Calculated properties

Q: What does PBE0-D3(BJ) on r²SCAN+rVV10 geometries give for the reaction Si-H + H2S → Si-SH + H2 of one molecule with one Si-H bond in Si$_{40}$C$_{44}$H$_{60}$ model of a-SiC:H at 42 at% H (at one 1.5 Å bond picked for a low transition state, with the attacked Si bonded to 1 H and 3 C, and the leaving H to 1 Si) (remark: not checked against measurements; the glass is a bond-switching model)?
A: The ΔE(free molecule + empty glass → pre-reaction complex) is -0.15 eV.

Q: What does HSE06 on r²SCAN+rVV10 geometries give for Ca-doped wurtzite ZnS with Ca on 25% of cation sites (stress-free, one quasi-random Zn36Ca12S48 cell, lowest unconstrained path found for polarization reversal in 48 formula units) (remark: not checked against measurements)?
A: The transition-state energy for polarization switching, relative to the initial polar state is 52.2 meV per formula unit.

Q: What does r²SCAN on r²SCAN+rVV10 geometries give for a surface O atom (bonded to 2 Cu, and to Si of the adsorbate; 0.3 Å above the adsorbate-free surface's top heavy atom) beside reacted SiH3(NiPr2) (split into C6H16NSi (on Cu and O) and H (on Cu)) on clean (111) surface of Cu$_2$O (coverage 0.81 per nm²) (remark: another termination may be more stable; the surface is metastable, as it has a lower form; includes a rearrangement of the slab; other products may be lower)?
A: The ground-state q$_{Bader}$(O) is -1.44 e and the Bader charge on core-ionised O, counting the hole's positive charge is -0.89 e.

Q: What does B2GP-PLYP-D3(BJ)//ωB97X-D3(BJ) give for the gas-phase dissociative ionization e⁻ + MnCp(CO)2(CNMe) → MnCp(CO)2⁺ + CNMe + 2 e⁻ (CNMe: methyl isocyanide) (remark: this method's mean absolute error is over its lab check's limit; the double hybrid and the other functionals disagree; a ground state's spin is unsure)?
A: The thermochemical threshold E$_{th}$(0 K) is 10.19 eV.

Q: What does CCSD(T)//ωB97X-D3(BJ) give for the protonolysis reaction MoO(OH)$_2$Cl$_2$(g) + H$_2$O(g) → MoO(OH)$_3$Cl(g) + HCl(g) (remark: the same calculation in ωB97M-V missed its lab check on activation energies; the saddle lies below the separated products; its basis overbinds saddles with such heavy atoms, so the barrier is probably too low)?
A: The enthalpy of activation at 298 K (singlet pathway, from separated reactants) is 10.5 kJ mol⁻¹.

Q: What does transition-state theory on HSE06-D3(BJ)//r²SCAN+rVV10 give for the reaction Ga(C2H5)3(g) → Ga(C2H5)2* + C2H5* (dissociative adsorption) at two bonded surface atoms (bare Ge and bare Ge) on otherwise H-covered Ge(110) (1.36 nm² cell) (remark: r2SCAN+rVV10 missed its lab check on barriers; a lower path may exist)?
A: The log10 of the rate coefficient in s⁻¹ for crossing the barrier out of the adsorbed state at 300 °C is 11.2, the log10 of the rate coefficient in s⁻¹ for crossing the barrier out of the adsorbed state at 400 °C is 11.4 and the log10 of the rate coefficient in s⁻¹ for crossing the barrier out of the adsorbed state at 500 °C is 11.5.

Q: What does r²SCAN on HSE06 geometries give for C replacing O next to a vacancy on the O sublattice ($\mathrm{C_{O}}$–$\mathrm{V_{O}}$) in polar orthorhombic HfO$_2$ (space group Pca2$_1$) (charge +1, spin 1/2, on the O site with 4 Hf at a mean 2.18 Å and the O site with 4 Hf at a mean 2.18 Å, about C1 symmetry, nucleus: O with 3 Hf at 2.03 to 2.13 Å, 2.78 Å from the atom with the most spin) (remark: this charge is never the stable one; the electron may be partly the host's own; in a test radical the isotropic part was over 25% off the all-electron value)?
A: The Fermi contact hyperfine coupling a$_{iso}$ of ¹⁷O is -15.3 MHz and the uniaxial hyperfine constant b of the oxygen-17 nucleus (A∥ = a + 2b) is -6.99 MHz.

Task: estimate the ωB97M-V//ωB97X-D3(BJ) result for the gas-phase dissociation GaCl2(hfac)⁻ → GaCl2⁻ + hfac (hfac: hexafluoroacetylacetonato) (remark: not checked against measurements).
Answer: dissociation energy (T = 0 K) 4.00 eV

Q: What does r²SCAN-D4//ωB97X-D3(BJ) give for the reactant complex of the gas-phase oxidative addition Rh(C2H4)Cp + SiHCl3 → RhH(SiCl3)(C2H4)Cp (singlet) (remark: not checked against measurements)?
A: The H − H(separated reactants) at 298 K is -60.8 kJ mol⁻¹.

Task: estimate the PBE0-D3(BJ)/SMD//B3LYP-D4 with 12 explicit outer waters result for the aqueous equilibrium [Hf(OH)4(H2O)2] + C9H7NO ⇌ [Hf(C9H6NO)(OH)3(H2O)] + 2 H2O (ligand, in any protonation state: 8-hydroxyquinolinate) (remark: not checked against measurements, and ωB97M-V/SMD's mean absolute error on binding constants is 2.5 log units).
Answer: log K at 25 °C 9.5

Task: estimate the rev-vdW-DF2 result for the reaction Mo((CH3)3CN)2(N(CH3)2)2* → Mo((CH3)3CN)2(CH3NCH2)(N(CH3)2)* + H* on Mo/Si-terminated tetragonal MoSi2(110) (remark: this method puts whole depositions too far uphill).
Answer: ΔE$_r$ (each adsorbed species calculated separately) 0.08 eV

Task: estimate the DFT (r2SCAN) result for an O atom (bonded to 2 In and 1 Ga; 3.28 Å from the defect) at an O vacancy (charge 0; the missing O was bonded to 1 In and 2 Ga; nearest metals In at 1.5 Å, Ga at 1.9 Å, In at 3.2 Å, Ga at 3.2 Å and Ga at 3.4 Å) in amorphous In-Ga oxide (In:Ga = 2:1) (remark: not checked against measurements; a learned potential made the glass; includes a lasting rearrangement of the glass; with the core hole its sign may differ).
Answer: initial-state ΔBE(O 1s) vs. the O mean in the defect-free film -0.17 eV and O 1s BE shift (initial state only, same atom, defective minus pristine) -0.35 eV